Simulation summary

| crystal | space group | system | functional | remark | result |
|---|---|---|---|---|---|
| SnZnCuAgTe4 | I-4, tetragonal | - | HSE06 | - | calculated band gap 0.44 eV |
| Cu16GaAl15Se24S8 | P1 | - | B3LYP | - | calculated band gap 2.54 eV |
| Sc3VO6 | Ibca | - | r2SCAN+U | - | formation energy -3.58 eV/atom |
| Ag5Sn2 | C2/c | - | RPBE | +0.40 eV on another face | adsorption energy of OH by RPBE 0.61 eV |
| VZn2O4(001) slab | Imma, orthorhombic | - | r2SCAN | - | ionization energy 5.30 eV |
| VIn2O5 | Pna2_1, orthorhombic | - | r2SCAN+U | - | free energy of adsorbed OH 0.14 eV; overpotential of oxygen evolution 1.08 V; free energy of the step from OH to O 0.91 eV; distance from 1.6 eV of the free energy of the step from OH to O 0.69 eV |
| Ag4Ga3SbS8O32 | C2/m, monoclinic | - | r2SCANh | - | calculated band gap 4.29 eV |
| BaMg12Cd3Te16 | I-43m | (100) surface | r2SCAN | - | surface energy 0.52 J/m2 |